Within HSE06 on r²SCAN geometries, a Ga atom (bonded to 4 O; 4.00 Å from the defect) at an O vacancy holding one H (charge +1; as H on metal; the missing O was bonded to 3 In; nearest metals In at 2.0 Å, In at 2.2 Å, In at 2.3 Å, Ga at 3.2 Å and Zn at 3.6 Å) in InGaZnO<sub>4</sub> (amorphous, low density, 4.75 g/cm³) (remark: such values missed their lab check; a learned potential made the glass) is found to have a C_Q(⁷¹Ga) of 11.9 MHz.